According to HSE06 ΔSCF on r2SCAN geometries, an O atom (neighbours In at 2.11 Å (which has 5 O), In at 2.12 Å (5 O), In at 2.13 Å (6 O), Zn at 2.15 Å (4 O); 2.58 Å from the defect) at an O vacancy holding one H (charge +1; as H on metal; the missing O was bonded to 3 In and 1 Zn; nearest metals Zn at 1.9 Å, In at 2.1 Å, In at 2.2 Å, In at 2.4 Å and In at 3.6 Å) in amorphous In-Ga-Zn oxide (In:Ga:Zn = 4:1:1) (remark: not checked against measurements; a learned potential made the glass; without the cell's charged background, about 0.2 eV higher per unit of positive charge) has a core-level O 1s binding-energy shift (relative to its element's mean in the defect-free film) of 0.45 eV.
At the HSE06 ΔSCF level, an O atom (bonded to 3 Al at 1.71 to 1.91 Å; 1.9 Å into the amorphous Al2O3 from the interface) in a stack of Al₂O₃-covered, arsenic-terminated GaAs(001) (remark: atoms' shifts narrowly missed their lab check; one small model of the interface) shows a core-level O 1s binding-energy shift (relative to the mean line inside the amorphous Al2O3) of -0.56 eV.
At the r2SCAN ΔSCF on r2SCAN+rVV10 geometries level, an O atom (in ClMoO2; bonded to Mo, and to Hf of the surface) of the adsorbed product of the step O-H* + MoO2Cl2 → O-MoO2Cl* + HCl on hydroxylated (001) surface of monoclinic HfO₂ with 7.6 bridging OH groups per nm² (adsorbate coverage of 0.95 per nm²) (remark: not checked against measurements; the product may have lower forms) shows a core-level O 1s binding-energy shift (relative to O bonded to Mo in gaseous MoO2Cl2) of -2.34 eV, an initial-state part of the O 1s shift (relative to O bonded to Mo in gaseous MoO2Cl2) of -0.89 eV and a final-state (screening) part of the O 1s shift (relative to O bonded to Mo in gaseous MoO2Cl2) of -1.45 eV.
According to HSE06 ΔSCF, an O atom (bonded to 3 Zr at 2.05 to 2.17 Å; 2.3 Å from the defect's centre; 0.8 Å into the amorphous ZrO2 from the interface) at interstitial H (charge -1; 0.1 Å into the amorphous Al2O3 from the interface) in a stack of amorphous ZrO2 on amorphous Al2O3 (remark: atoms' shifts narrowly missed their lab check; one small model of the interface) has a core-level O 1s binding-energy shift (relative to the mean line inside the amorphous ZrO2 without the defect) of -0.15 eV.